DFT results

Crystal; Symmetry; System; Theory; Remark; Result
LaCr6S8; R-3, #148; P replacing S (3-fold site), 1 in 16; OFR2; -; density of states N(E) averaged over approximately EF ± 0.4 eV 0.418 states/eV per atom
Ba2Ag2Se3; P-1, #2; Pb replacing Ag (site 2 of 2), 1 in 8; r²SCAN+rVV10; -; "total magnetization of the cell 1 Bohr magnetons; maximum site-projected spin moment 0.229 Bohr magnetons"
TiMo2Al2; P4/mbm, #127; (100)-oriented surface, 10.1 Å film; r²SCAN+SOC; -; specific surface energy 2.82 J/m^2
MgZrNi2; -; (110)-oriented slab, about 9 Å thick; TASK; -; density of states N(E) averaged over approximately EF ± 0.2 eV 0.595 states/eV per atom
In6AlN7; R3m, #160; Ga replacing Al, 1 in 4; r²SCAN0; -; "calculated max. energy gap near EF 1.716 eV; calculated gap between the highest occupied and lowest unoccupied levels 1.716 eV"
Sc2Ti2Ge2N; I4/mmm, #139; -; vdW-DF2; -; density of states N(E) averaged over approximately EF ± 0.2 eV 0.811 states/eV per atom
IrCoNi2Al4; R-3m, #166; neutral Ni on the Ir site, 32-atom cell, from the pure elements; MACE-MPA-0 (machine-learned potential); -; E_form 0.50 eV
Cs3HSe2O8 phase III; -; -; DFT-HSE06; -; "calculated max. energy gap near EF 6.106 eV; calculated gap between the highest occupied and lowest unoccupied levels 6.106 eV"
Mn2Rh6B; Fm-3m, #225; (111)-oriented surface, 8.9 Å film; DFT-HSE06; -; WF 4.64 eV
Mg3Ag2Al7; R-3m; Sn substituting for Al (7-fold site), 1 in 28; DFT-r2SCAN; doubtful; density of states N(E) averaged over approximately EF ± 0.4 eV 0.313 states/eV per atom
Cu2HgIn2S5; Cm, #8; (010)-oriented surface, 3.9 Å film; DFT-PBEsol; -; specific surface energy 0.38 J/m^2
CrIr3; Pm-3m, #221; Co replacing Ir, 1 in 24; DFT-PBEsol; -; substitution energy 0.39 eV